Computed values

Hf2CuAu2 [I4/mmm, tetragonal] was studied in r2SCAN meta-GGA, where its density equals 15.21 g/cm³, its energy above competing phases equals 59 meV/atom, its cohesive energy equals 5.13 eV/atom and its states at Fermi level equals 0.39 per eV per atom.
Within r²SCAN+rVV10, Cd2In2Se5 [P21, monoclinic] is found to have a density of 5.52 g/cm³, an energy above competing phases of 6 meV/atom and a cohesive energy of 3.09 eV/atom.